Sb2Se2Te (R-3m, rhombohedral), sheared by +1.5% between the [11-20] and [0001] axes by r²SCAN+D3(BJ) -> E_strain 0.441 meV atom⁻¹, τ 0.336 GPa
InGa2AlSb4 (Amm2), -2% biaxial strain in the (100) plane by r²SCAN -> unit-cell edge length a 4.478 Å, cell parameter along the b axis 8.658 Å, lattice constant c 12.26 Å, mass density 5.367 g/cc, average nearest-neighbour interatomic distance 2.652 Å, shortest bond length from Al to its first coordination sphere 2.649 Å
Cd3SnSe4 (I-42m, tetragonal), [100] axis strained uniaxially by -1% by LDA -> V/N 29.2 A^3/atom
MgYCu2 (Fm-3m), on the lattice of MgYAu2 by PBEsol -> room-temperature resistivity 39.9 μΩ·cm